Simulation summary

Crystal & Space group & Method & Remark & K/G & Longitudinal elastic wave velocity (v$_l$) [km/s] & Speed of sound (transverse waves) [km/s] & Debye velocity [km/s] & Debye temperature [K] & κ$_{min}$ [W/m-K] \\
\hline
Mo$_6$Co$_7$ & R-3m, no. 166 & r²SCAN & metallic, and in good metals electrons carry most of the heat & 2.84 & 5.94 & 2.91 & 3.26 & 415 & 1.2 \\